Computed values

With DFT-PBE, we obtain for tetragonal K2SnBr6 (uniaxial strain ε = -1% along [100]) a strain energy per atom of 0.146 meV atom⁻¹ and a uniaxial stress (+ tensile, − compressive) of -0.106 GPa.
With DFT-PBE, we obtain for orthorhombic Ba2SrTi3O9 (barium strontium titanium oxide) (Pmm2, orthorhombic) (uniaxial strain ε = -1% along [100]) a strain energy per atom of 0.769 meV atom⁻¹ and a uniaxial stress (+ tensile, − compressive) of -1.878 GPa.